P at the bcc Mo Σ3(110) twist grain boundary, one solute atom per 0.84 nm² by r2SCAN (remark: not checked against measurements) -> segregation energy to the free surface, referenced to a substitutional solute in bulk Mo, without solute migration to another surface site after cleavage (negative favours segregation) -2.02 eV
interfacial Nb in the Mo(110)/N-TiN(111) coincidence interface (N-terminated TiN), one solute atom per 0.98 nm², matched at 14:13 surface cells, rotated by 0.8°, TiN strained by 0.2% and -2.7% by r2SCAN (remark: not checked against measurements; an idealized interface, with no sites tried inside the TiN; the fracture surfaces are metastable) -> free-surface segregation energy of a solute from a substitutional site in bulk Mo to the TiN fracture surface (negative if bound) -2.25 eV